{"formula": "monoclinic Cu6Sn5", "sg": "No. 15", "case": "η′-phase structure, axes b < c < a, β = 98°, in shear on (110) along [-110], other stresses relaxed", "xc": "r2SCAN meta-GGA", "strain perpendicular to the slip plane at a shear strain of 1.4% [%]": 0.0, "strain perpendicular to the slip plane at a shear strain of 3.5% [%]": 0.0, "strain perpendicular to the slip plane at a shear strain of 7% [%]": 0.1, "strain perpendicular to the slip plane at a shear strain of 10.5% [%]": 0.6, "strain perpendicular to the slip plane at a shear strain of 14% [%]": 1.2, "strain perpendicular to the slip plane at a shear strain of 17.5% [%]": 1.8}
{"formula": "hexagonal molybdenum monophosphide", "sg": "No. 187", "case": "WC-type structure, in shear on (0001) along [2-1-10], other stresses relaxed", "xc": "r2SCAN meta-GGA", "remark": "past the first instability in r2SCAN", "strain perpendicular to the slip plane at a shear strain of 24.5% [%]": 2.7, "strain perpendicular to the slip plane at a shear strain of 28% [%]": 3.4, "strain perpendicular to the slip plane at a shear strain of 31.5% [%]": 4.1}
{"formula": "Ge", "sg": "Fd-3m", "case": "ordered alloy with In on 1 of 16 Ge sites, neutral Ge15In cell of symmetry F-43m, in shear on (111) along [11-2], other stresses relaxed", "xc": "r2SCAN meta-GGA", "strain perpendicular to the slip plane at a shear strain of 21% [%]": 0.0, "strain perpendicular to the slip plane at a shear strain of 24.5% [%]": -0.1, "strain perpendicular to the slip plane at a shear strain of 25.9% [%]": -0.1, "strain perpendicular to the slip plane at a shear strain of 28% [%]": -0.1, "strain perpendicular to the slip plane at a shear strain of 31.5% [%]": -0.2, "strain perpendicular to the slip plane at a shear strain of 35% [%]": -0.5}
{"formula": "tetragonal vanadium trialuminide", "sg": "No. 139", "case": "D022 structure, in shear on (001) along [110], other stresses relaxed", "xc": "r2SCAN meta-GGA", "remark": "run without spin, though a magnetic state lies lower at the highest stress; past the first instability in r2SCAN", "strain perpendicular to the slip plane at a shear strain of 21% [%]": 3.5, "strain perpendicular to the slip plane at a shear strain of 24.5% [%]": 4.8, "strain perpendicular to the slip plane at a shear strain of 28% [%]": 6.1}